crystal & symmetry & system & method & remark & result \\
\hline
Zn$_8$S$_2$Se$_3$Te$_3$ & Pm & -4.5% biaxial strain in the (001) plane, other dimensions held & PBE0@PBE & - & calculated band gap 2.02 eV \\
Cd3SSeTe & Cm & - & Stillinger-Weber (force field) & without LO-TO splitting & highest zone-center phonon 352 cm-1 \\
TaWTiN$_3$ & Cm & +0.5% uniaxial strain along [010] & DFT (PBE) & - & volume 10.3 Å³/atom \\
ScInAlN3 & P4mm & - & rev-vdW-DF2 & - & calculated band gap 0.00 eV \\